DFT results

At the DFT (r2SCAN) level, 119Sn Mössbauer spectroscopy of hexagonal Mg4RhPtSn2 [P-6m2] shows an average Mössbauer isomer shift (IS) referenced to CaSnO3 or SnO2 of 1.68 mm/s.